DFT results

HSE03 gives GeIn2MnTe5 (P3m1) a magnetization M of 0.55 μ_B/atom.
SevenNet-l3i5 (machine-learned potential) predicts that W3GeSi5 (Cm) has a wavenumber of the lowest-lying optical phonon at the Brillouin zone centre (negative if imaginary) of 90.49 cm⁻¹.